We ran r²SCAN molecular dynamics on the recoil ejection of SiCl from the surface of Si(111), with one Cl on each top Si atom (kick 25° from the outward normal at a random open azimuth to the group SiCl as a whole, which has 3 Si-Si bonds to the surface and whose Si lies 2.06 Å below the highest atom, 1.15 nm² cell at 0 K, one trajectory after a recoil of 9.819 eV) and found that its normal translational energy of SiCl at t = 115.02 fs is 1.29 eV, its normal translational energy of SiCl at t = 142.56 fs is 0.82 eV, its normal translational energy of SiCl at t = 176.41 fs is 0.59 eV and its normal translational energy of SiCl at t = 214.72 fs is 0.58 eV.